Compound	Symmetry	Case	Method	Remark	Ionization energy [eV]
Rb2SrSnTe4	I-42m	(001) surface, 19.9 Å film	HSE06	-	5.7
MoCs2OF5	-	(100) surface slab, ≈10-Å-thick layer, film plane {110} in the underlying cubic frame, outermost F exchanged for Cl	PBEsol	-	5.0
WTi2SiC4	P3m1	(11-20) surface, 6.5 Å film	LDA	-	4.0
Al2Ga2N3P (11-20) surface	R3m, No. 160	6.5 Å thick film	PBEsol	-	5.0
AgRbH2Br4 (010) surface	I222, No. 23	4.0 Å thick film	PBEsol	-	5.9
thortveitite-type calcium pyroarsenate (110) surface	-	5.5 Å thick film	HISS	doubtful: the cells may differ in a second way, such as a distortion that only some of them made, so their differences needn't come from the stated change	8.6
Cs3Au2Br	P4/mmm	(110) surface, 8.9 Å film	r2SCAN	-	4.2
silicon monoselenide	Cmc21, No. 36	nanosheet, 2L	HSE06+D3	doubtful	4.9
Y3Sc2InN6	C2/m	(100) surface, 10.0 Å film	LDA	-	3.5
strontium calcium gold nitride (SrCaAuN)	Cmcm, No. 63	(110) surface, 10.8 Å thick film	PBEsol+D3(BJ)	-	1.6
diindium pentatelluride	C2/m, No. 12	nanosheet, 3L	r2SCAN+D3(BJ)	-	5.1
copper nickel oxide (CuNiO2)	C2/m, No. 12	(100) surface, 7.2 Å thick film	HSE06	doubtful: this k-mesh is coarse for a metal	6.0
manganese nickel fluoride (MnNiF6)	R-3, No. 148	(11-20) surface, 9.9 Å thick film	HSE06	-	9.1
sodium palladium selenide (Na2PdSe2)	Cmc21, No. 36	(100) surface, 7.4 Å thick film	HSE06	-	4.1
CaSr2BN3 (110) surface	P4/mmm, No. 123	13.0 Å thick film	HSE06	-	2.9
W2Mo3S4Se6	Cm	sheet, 1 layer	r2SCAN+D3(BJ)	-	5.7
vanadium titanium oxide (V2Ti2O7)	P-1, No. 2	(010) surface, 15.0 Å thick film	HSE06	doubtful: the cells may be in different spin or electronic states, so their differences needn't come from the stated change	6.6
lanthanum disulfide (100) surface	Pnma, No. 62	8.0 Å thick film	PBEsol	-	5.9
CdInSbS	R3m	(11-20) surface, 11.0 Å film	r2SCAN+SOC	-	5.1
vanadium cadmium bromide (V2CdBr6)	C2/m, No. 12	nanosheet, 1-layer slab	r2SCAN+D3(BJ)-ATM	not the ground state	5.4
LiMnIrO6	P312	(11-20) surface, 5.0 Å film	r2SCAN	-	7.0
CaB2C2 (100) surface	I4/mcm, No. 140	5.3 Å thick film	revTPSS	-	4.7
perovskite CrInO3 (001) surface	-	7.7 Å thick film	HISS	not the ground state	7.1
UO3	P212121	(100) surface, 10.4 Å film	HLE16	-	9.0
barium zirconium tungsten nitride (BaZrWN4)	P21/m, No. 11	(110) surface, 8.0 Å thick film	r2SCAN	doubtful: the cells may differ in a second way, such as a distortion that only some of them made, so their differences needn't come from the stated change	3.8
AgInSe2	Pna21	(010) surface, 12.8 Å film	HSEsol	-	6.2
Al3Ga2AsSb4 (010) surface	Cm, No. 8	8.6 Å thick film	sX-LDA	-	5.3
SnSi4C2Ge3 (100) surface	Imm2, No. 44	7.0 Å thick film	PBEsol	-	4.7
Pb2UTeO8 (001) surface	P21/c, No. 14	11.9 Å thick film	TASK	-	6.1
barium strontium sulfide (Ba2SrS3)	P-3m1, No. 164	(10-10) surface, 15.2 Å thick film	LDA	-	4.0
CsRbBi2S4	C2	(100) surface, 7.8 Å film	LDA	-	4.3
Al3Ga2As3Sb2 (100) surface	Imm2, No. 44	8.3 Å thick film	r2SCAN	-	5.0